monoclinic AlCrSe₃ in #11, ultrathin sheet, layer count 2 | HISS | valence band maximum below the vacuum level 6.5 eV
monoclinic CuRh₅ (110) surface in #12, 10.2 Å thick film | vdW-DF3-opt2 (remark: doubtful: it includes the strain energy of another functional's geometry) | surface energy γ 2.8 J m⁻²
triclinic NbSeO₅ in #1, Arᵢ[0], vs. pure elements, 28 atoms/cell | optB88-vdW (remark: doubtful: it includes the strain energy of another functional's geometry) | formation energy E_f 1.8 eV
WMnFeAl in F-43m | DFT (LDA) | theoretical E_g 0.0 eV
monoclinic Mo₄W₂NbTa₂ in #12 | DFT-r2SCAN | near-Fermi-level density of states (DOS, window half-width ≈ 0.4 eV) 0.448 states/eV per atom
triclinic Ni₂TiHfSi₈ in #1 | r²SCAN+rVV10 | near-Fermi-level density of states (DOS, window half-width ≈ 0.4 eV) 0.364 states/eV per atom
SnHgS2 in P-1 | DFT-PBEsol | near-Fermi-level density of states (DOS, window half-width ≈ 0.2 eV) 0.349 states/eV per atom | G_VRH 17.37 GPa | Young's modulus (Voigt–Reuss–Hill average) 45.78 GPa | isotropic Poisson ratio (VRH) 0.318 | polycrystalline longitudinal sound velocity 3.075 km/s | transverse sound velocity v_t of the polycrystalline aggregate 1.590 km/s
NiAs-type TiSe, Ag_{Ti}, substituted fraction x = 1/18 | DFT-HSE06 | near-Fermi-level density of states (DOS, window half-width ≈ 0.4 eV) 0.464 states/eV per atom
monoclinic Zn₃Hg₂Se₅ in #8, Fe_{Zn} (site 1 of 3), substituted fraction x = 1/9 | DFT-PBEsol | substitution energy E_sub 1.6 eV
orthorhombic AgYMg₄ in #51 | PET-MAD-S 1.6 (machine-learned potential) | enthalpy of formation -0.1 eV atom⁻¹
tetragonal Al₃Ag₄ (001) surface in #139, 13.9 Å thick film | LDA (VWN) | near-Fermi-level density of states (DOS, window half-width ≈ 0.2 eV) 0.461 states/eV per atom
tetragonal Al₄AgNi₃ (110) surface in #123, 10.2 Å thick film | DFT-r2SCAN | near-Fermi-level density of states (DOS, window half-width ≈ 0.2 eV) 0.370 states/eV per atom
Ta3WAs4 in Cc | vdW-DF2 (remark: doubtful: it includes the strain energy of another functional's geometry) | enthalpy of formation -0.1 eV atom⁻¹
cubic Ra₂Si (311) surface in #225, 9.7 Å thick film | DFT-PBEsol | surface energy γ 0.4 J m⁻²
tetragonal SnZn₂GeAs₄ in #82 | PET-MAD-S 1.6 (machine-learned potential) | bulk modulus B 61 GPa
orthorhombic Co₄Er₄B₃C in #69 | DFT-PBEsol | average volume per atom 15 Å³/atom
cubic AlCr₄W in #216, V_{W}[0], vs. pure elements, 24 atoms/cell | DFT-PBEsol | formation energy E_f 5.0 eV
K2LiScCl6 in I4/m, (100) surface, 6.9 Å film | DFT-HSE06 | theoretical min. direct gap 5.647 eV
tetragonal InTl₄Br₅ (100) surface in #87, 20.7 Å thick film | DFT-HSE06 | theoretical min. direct gap 2.829 eV
tetragonal Ir₈Nb in #139, Nb_{Ir}[0] (next to 11 Ir and 1 Nb), supercell of 27 atoms | MS0 | near-Fermi-level density of states (DOS, window half-width ≈ 0.4 eV) 0.883 states/eV per atom
monoclinic Mo₃WS₂Te₆ in #8, Mo_{Te}[0] (site 2 of 6), vs. pure elements, 24 atoms/cell | DFT (LDA) (remark: doubtful: it includes the strain energy of another functional's geometry) | formation energy E_f 4.4 eV
tetragonal AuCo₂Zr₂ (101) surface in #127, 10.3 Å thick film | DFT-r2SCAN | surface energy γ 1.9 J m⁻²
Mg2NiAg in P4/mmm | DFT-PBEsol | lowest zone-centre optic mode frequency (negative when imaginary) 113.1 cm⁻¹
hexagonal Cu₃Mg₂P (101̄0) surface in #194, 12.9 Å thick film | PET-OMat-S (machine-learned potential) | surface energy γ 1.1 J m⁻²